{"compound": "Rb₄AlInGa₄", "space_group": "Imm2", "method": "DFT-HSE06", "average distance from Ga to its 4 nearest neighbors [Å]": 2.739}
{"compound": "Al₃GaS₄Se₂", "space_group": "Cm", "method": "DFT-r2SCAN", "average distance from Ga to its 4 nearest neighbors [Å]": 2.333, "average distance from Al to its 4 nearest neighbors [Å]": 2.305}
{"compound": "Al₅GaPAs₂Sb₃", "space_group": "Cm", "method": "DFT-HSE06", "average distance from Ga to its 4 nearest neighbors [Å]": 2.526, "average distance from Al to its 4 nearest neighbors [Å]": 2.556}
{"compound": "Sr₃Ga₂As₄", "space_group": "C2/c", "method": "DFT-HSE06", "average distance from Ga to its 4 nearest neighbors [Å]": 2.509}
{"compound": "InAl₂GaBP₅", "space_group": "Cm", "method": "DFT-PBEsol", "average distance from Ga to its 4 nearest neighbors [Å]": 2.340, "average distance from Al to its 4 nearest neighbors [Å]": 2.344}
{"compound": "InGaAl₄As₆", "space_group": "Cm", "method": "DFT-r2SCAN", "average distance from Ga to its 4 nearest neighbors [Å]": 2.472}
{"compound": "InAl₃GaBP₆", "space_group": "Cm", "method": "DFT-HSE06", "average distance from Ga to its 4 nearest neighbors [Å]": 2.337, "average distance from Al to its 4 nearest neighbors [Å]": 2.374}
{"compound": "AlGa₃Se₆", "space_group": "Cm", "method": "DFT-HSE06", "average distance from Ga to its 4 nearest neighbors [Å]": 2.434, "average distance from Al to its 4 nearest neighbors [Å]": 2.410}
{"compound": "AlGa₃Sb₂As₂", "space_group": "Amm2", "method": "DFT-HSE06", "average distance from Ga to its 4 nearest neighbors [Å]": 2.572}
{"compound": "In₂AlGa₃N₆", "space_group": "Pm", "method": "DFT-HSE06", "average distance from Ga to its 4 nearest neighbors [Å]": 1.967, "average distance from Al to its 4 nearest neighbors [Å]": 1.908}